DFT results

formula, space group, case, functional, lowest optical phonon at the zone centre (negative if imaginary) [cm⁻¹]
tetragonal CoMoNb₂, "P4/mmm, No. 123", uniaxially strained by +3.6% along [001], SevenNet-l3i5 (machine-learned potential), -50.11
TiPtHg, P4/nmm, +1.2% shear strain between [100] and [001], MACE-MPA-0 (machine-learned potential), 38.96
orthorhombic CdCu₂GeS₂Se₂, "Fmm2, No. 42", -, PBEsol, 49.31
orthorhombic SiSn₃, "Pmma, No. 51", -, LDA, 40.71